Computed values

Task: estimate the r²SCAN ΔSCF on r²SCAN+rVV10 geometries result for a surface In atom (bonded to 3 O, and to F of the adsorbate; 0.7 Å below the adsorbate-free surface's top heavy atom) beside reacted NF3 (split into NO (with O from the slab, on O), F (on In and Zn) and 2 × F (on Ga)) on bare a-InGaZnO4 (adsorbed at an areal density of 0.86/nm²) (remark: its lab check passed, but had no case like this; one small patch, and a learned potential made the glass; its calibration, in a metal, may not carry over; other products may be lower).
Answer: BE(In 3d5/2) relative to E_vac of the surface prior to adsorption (single-line experimental calibration) 451.24 eV